Calculated properties

When Be$_3$Li$_4$O$_5$ (Imm2, orthorhombic) is calculated with r2SCAN meta-GGA, the formation energy from the elements is -2.4 eV/atom.

When AlSnAsO4 (P42/m) is calculated with r²SCAN+rVV10, the formation energy from the elements is -2.1 eV/atom.

We ran r2SCAN meta-GGA on MoSi$_3$ (P2$_1$/m, monoclinic) and found that its formation energy from the elements is -0.2 eV/atom.

We ran r2SCAN meta-GGA on Zn$_2$MnHf (R$\bar{3}$m, rhombohedral) and found that its formation energy from the elements is -0.2 eV/atom.